Simulation summary

At the HSE06 ΔSCF on r²SCAN+rVV10 geometries level, a C atom (in C4H11HfN2; bonded to 3 H and N; one of 3 alike) of the adsorbed product of the step O-Hf(NMe2)3* → O-Hf(NMe2)(NMeCH2)* + HNMe2 (earlier: Hf(NMe2)4 binds at O-H and loses NMe2 as HNMe2) on hydroxylated m-HfO2(-111) with terminal and bridging OH coverages of 2.3 and 2.3 nm⁻² (at a coverage of 0.76/nm²) (remark: not checked against measurements; the product may have lower forms) shows a core-level C 1s binding-energy shift (relative to C bonded to 3 H and N in gaseous Hf(NMe2)4, a mean over 8 such atoms) of -0.33 eV.
According to PBEsol ΔSCF on r²SCAN+rVV10 geometries, a C atom (in a molecule with no bond to the surface; bonded to 3 H and C; one of 6 alike) of intact adsorbed W(NtBu)2(NMe2)2 on (101) surface of α-cristobalite SiO2 with a single-silanol density of 4.9 nm⁻² (at a coverage of 0.61/nm²) (remark: not checked against measurements) has a core-level C 1s binding-energy shift (relative to C bonded to 3 H and C in gaseous W(NtBu)2(NMe2)2) of 0.24 eV.